- tetragonal Au4InSc5 in P4/mmm, neutral Sc_In defect, 40-atom cell: DFT-r2SCAN mean outward shift of the defect site's first shell of neighbours 0.009 Å, largest shift of a host atom 0.353 Å